Calculated properties

optB88-vdW//rev-vdW-DF2 run on HCOOH adsorbed on the Mo(110) surface precovered with 1.7 × 10^14 (CH3)3CN/cm², surface cell area 1.75 nm² (remark: the same calculation in rev-vdW-DF2 missed its lab check on clean surfaces) finished: surface binding energy of the adsorbate, Eb (negative if bound) = -1.78 eV
r²SCAN + harmonic transition-state theory run on a Si dangling bond (backed by three Si) near the interface of Al2O3 on Si(001), 0.9 Å into the Si from interface 1, the upper (001) face of Si against Al2O3, total charge -1, reaction: Si-H + H in a bond of the channel → bare Si + H2 (remark: one path at one site in one model; the bonds that change differ from those named; the products have a lower arrangement; only H's modes are counted; no tunnelling; the same calculation in HSE06 missed its lab check) finished: hydrogen/deuterium rate ratio of the back reaction at 125 °C = 3.7, hydrogen/deuterium rate ratio of the back reaction at 400 °C = 2.6
PBEsol ΔSCF on r²SCAN+rVV10 geometries run on clean W(110) surface, O atom (in CO; bonded to C, and to W of the surface) of the adsorbed product of the step Ni(CO)4 → Ni(CO)3* + CO*, at a coverage of 0.88/nm² (remark: not checked against measurements; the product may have lower forms) finished: ΔBE(O 1s) vs. O bonded to C in Ni(CO)4(g) (adsorbate-free surface work function Φ added) = -4.23 eV
RPBE on r²SCAN geometries run on K_Zr in a-Ru50Zr50, site average (remark: not checked against measurements; a learned potential made the glass; only 1 site gave a value) finished: E_sub with μ_K and μ_Zr set to the bulk elements = 4.46 eV
rev-vdW-DF2//r²SCAN+rVV10 run on α-cristobalite SiO2(101) at a hydroxyl coverage of 4.9 nm⁻² (one OH per silanol Si), reaction O-GaEt2* + H → O-GaEt(CH2CH2)* + H2 (hydrogen abstraction by a radical; following O-H* + GaEt3 → O-GaEt2* + C2H6; the grafted Ga is bonded to one O and one OH of the surface), 1.63 nm² supercell (remark: not checked against measurements; no other adsorption site was searched) finished: reactant adsorption energy (negative if bound) = -0.02 eV
r²SCAN molecular dynamics run on bare TiN(100), one impact of a neutral 15 eV Ar atom, incident along the normal, aimed at a point 0.1 Å from the highest atom, which is N, on a line that passes 0.10 Å from N at the top and 0.10 Å from Ti 2.2 Å below the top, slab at 0 K, depths below the host's highest atom, negative above it (remark: one trajectory, not a mean) finished: kinetic energy (KE) of the bombarding particle after 1.3 fs = 15.02 eV, kinetic energy (KE) of the bombarding particle after 8.9 fs = 14.87 eV, kinetic energy (KE) of the bombarding particle after 16.7 fs = 13.80 eV, kinetic energy (KE) of the bombarding particle after 25.2 fs = 8.53 eV, kinetic energy (KE) of the bombarding particle after 44.6 fs = 0.05 eV, kinetic energy (KE) of the bombarding particle after 47.2 fs = 0.24 eV
r2SCAN meta-GGA run on m-HfO2, titanium substitutional on hafnium next to a lithium interstitial, spin state with total moment 0 μB for defect charge +1 and 1 μB for defect charge 0 finished: generalized coordinate change ΔQ, charge states +1/0 = 1.68 amu^½ Å, maximum atomic displacement between charge states +1 and 0 = 0.11 Å
transition-state theory on r²SCAN+rVV10 with PBEsol's prefactor run on a single Mg adatom at a close-packed step of Ta(110) (remark: this method missed its lab check on barriers; the slab's magnetism may be an artefact; only a scale, as the barrier is under 3 kT) finished: Γ_edge per path for hops along the step foot at 400 °C = 1.8e+11 s⁻¹
HSE06+D3(BJ) run on an O vacancy near the interface of amorphous Al2O3 on monolayer MoS2, 2.1 Å into the amorphous Al2O3 from interface 1, at a site bonded to 3 Al (remark: one site in one model; this method missed its lab check) finished: 27Al isotropic hyperfine interaction at the main spin-bearing atom, charge state +1 = 522.4 MHz
HISS + transition-state theory with r²SCAN prefactors run on a-In-Ga-Zn-O (In:Ga:Zn = 1:4:1) containing an H_i defect, model 5 (174 atoms/cell) (remark: a learned potential made the glass; the activation energy is too high, to judge by measurements) finished: log10 D_eff [cm²/s] (T = 300 °C, EF = CBM, trapping at q = -1) = -14.1
PW6B95-D3(BJ)//ωB97X-D3(BJ) run on gas-phase protolysis TaH3Cp2 + PH3 → TaH3(PH2)Cp + CpH (remark: the same calculation in ωB97M-V missed its lab check on activation energies) finished: ΔH‡(298 K) relative to separated reactants on the singlet surface = 229.1 kJ/mol
ωB97M-V/C-PCM//B3LYP-D4 run on aqueous reaction with reactants H2O and Si(OH)3(SiF3) and products SiH(OH)3 and SiF3(OH), undissociated solutes at 1 mol L⁻¹ in pure water, no explicit solvent molecules (remark: checked against only a few measurements) finished: ΔG_rxn at 25 °C = -139.0 kJ/mol